Simulation summary

HSE06 with spin–orbit coupling gives TlAgI2 (space group I4/mcm) an intrinsic Seebeck coefficient along the a axis at 900 K of -493 μV K⁻¹ and an undoped c-axis Seebeck coefficient at 900 K of -300 μV K⁻¹.
r²SCAN+rVV10 predicts that Ca3Ba3As4P2 (space group P-62m, no. 189) has a root-mean-square displacement of Ba along one axis at 0 K of 0.039 angstrom, a root-mean-square displacement of Ca along one axis at 0 K of 0.055 angstrom, a root-mean-square displacement of As along one axis at 0 K of 0.047 angstrom and a root-mean-square displacement of P along one axis at 0 K of 0.056 angstrom.
r²SCAN predicts that barium chlorate (Ba(ClO3)2) (space group Fdd2, no. 43) has a wavenumber of the most intense Raman band of 941 1/cm, an area percentage of the strongest Raman peak of 23, a scattering efficiency of the strongest Raman line of 92 ×10⁻⁹ per cm per sr, a spectrally integrated Raman efficiency (all bands) of 400 ×10⁻⁹ per cm per sr and an orientationally averaged clamped-ion permittivity of 2.52.
HSE06 with spin–orbit coupling gives free holes in magnesium germanium diphosphide (MgGeP2) (space group P-4m2, no. 115) a maximum power factor divided by relaxation time at 300 K with a Seebeck coefficient magnitude of at least 100 μV/K of 39 ×10¹⁰ W/(m K² s).
r²SCAN predicts that the Sn 3d core level of Mg2SnGeP4 (space group I-4) (reference: white tin, in space group 141) has a binding energy relative to the valence band maximum of 485.23 eV, a core-level shift of 0.33 eV, an initial-state BE shift of -0.42 eV and a final-state screening contribution to the chemical shift of 0.75 eV.
r²SCAN+rVV10 predicts that SrLiSb (space group Pnma, no. 62) (at T = 300 K) has a median mean free path of heat carriers of 26 nm, a median vg (heat carriers) of 1.9 km s⁻¹ and a median lifetime of the phonons responsible for heat conduction of 14 ps.
r²SCAN+rVV10 predicts that InBi2Te4 (space group R-3m, no. 166) has a mean atomic volume of 33 Å3/atom.
r²SCAN+U gives FeMgP2O7 (space group P-1, no. 2) (at T = 300 K) a lattice thermal conductivity (κl) along [100] of 6.6 W m-1 K-1, a LTC along the b-axis of 4.1 W m-1 K-1 and a lattice thermal conductivity along [001] of 5.2 W m-1 K-1.
r²SCAN predicts that barium platinate (BaPtO3) (space group P63mc, no. 186) (remark: signs depend on the cell's orientation) has a piezoelectric constant e15 of 0.33 C/m², a piezoelectric constant e31 of 0.98 C/m² and a piezoelectric constant e33 of 1.36 C/m².
r²SCAN gives ordered Cd0.5Zn0.5Te (space group Cm, no. 8) (remark: signs depend on the cell's orientation) a nonlinear optical coefficient d11 of 64.3 pm/V, a nonlinear optical coefficient d32 of -53.5 pm/V, a nonlinear optical coefficient d13 of -39.4 pm/V, a nonlinear optical coefficient d33 of 32.7 pm/V, a nonlinear optical coefficient d12 of -25.8 pm/V and a nonlinear optical coefficient d31 of 25.8 pm/V.
r²SCAN+U and HSE06 predicts that Mn2Na4O5 (space group Fddd, no. 70) has a wavenumber of the most intense infrared band of 453 1/cm, a maximum IR mode intensity of 2261 km/mol, a total IR intensity of 5253 km/mol and a frequency of the highest polar LO mode of 678 1/cm.
r²SCAN predicts that SrTb2O4 (space group Pnma) (at 600 K) has a percentage ratio of third-order to harmonic forces under classical thermal sampling of 21, a percent of heat-carrying phonon scattering due to four-phonon processes of 17 and a percentage contribution of tunneling to thermal conductivity of 27.
r²SCAN with spin–orbit coupling gives free holes in WInYO6 (space group P42nm, no. 102) a thermopower at 600 K for a doping level of 1e+18 cm⁻³ of 694 μV K⁻¹, a thermopower at 600 K for a doping level of 1e+19 cm⁻³ of 496 μV K⁻¹, a thermopower at 600 K for a doping level of 1e+20 cm⁻³ of 300 μV K⁻¹ and a thermopower at 600 K for a doping level of 1e+21 cm⁻³ of 124 μV K⁻¹.
r²SCAN gives ScY7O12 (space group C2/c, no. 15) (at T = 300 K) a lattice thermal conductivity (κl) along [100] of 9.5 W m-1 K-1, a LTC along the b-axis of 9.5 W m-1 K-1 and a lattice thermal conductivity along [001] of 9.7 W m-1 K-1.
r²SCAN+U gives Ni2GaO4 (space group Fd-3m) a mean phonon frequency ⟨ω⟩ for Ni atoms of 264 1/cm, a mean phonon frequency ⟨ω⟩ for Ga atoms of 232 1/cm and a mean phonon frequency ⟨ω⟩ for O atoms of 415 1/cm.
r²SCAN+rVV10 gives Sr5CaSe6 (space group C2/m) a root-mean-square displacement of Sr along one axis at 298 K of 0.096 angstrom, a root-mean-square displacement of Ca along one axis at 298 K of 0.103 angstrom and a root-mean-square displacement of Se along one axis at 298 K of 0.095 angstrom.